formula; case; method; remark; average ICOHP of intact back bonds to F and O before modification, for surface Zn that bonds to 1 added F [eV]; ⟨ICOHP⟩ after modification (intact back bonds to F and O, surface Zn with 1 added F) [eV]
fluorinated wz-ZnO(0001) (initially 5.6 μ-F/nm²) with 2.8 O/nm² replaced at 2 F per O; cell area 1.08 nm²; r2SCAN+rVV10; "a rebuilt layer, which a real surface needn't reach; from a provisional projection; the polar slab has an unscreened field"; -1.85; -1.85